Simulation summary

We ran r2SCAN+rVV10 on the reaction O-GeCl3* + NH3 → O-GeCl2(NH2)* + HCl (co-reactant's ligand exchange; following O-H* + GeCl4 → O-GeCl3* + HCl; the grafted Ge is bonded to one O of the surface) on OH-terminated α-cristobalite SiO$_{2}$(101) with 4.9 OH nm⁻² as single silanols (simulation box cross-sectional area: 1.63 nm2) (remark: not checked against measurements) and found that its adsorption energy E$_{ads}$ of the reactant (negative = exothermic) is -0.90 eV, its reaction energy from separated reactants to separated products is 0.20 eV, its relative energy of the adsorbed product state before desorption (separated reactants = 0) is -0.29 eV and its energy cost of releasing the product molecule from the surface into the gas phase is 0.49 eV.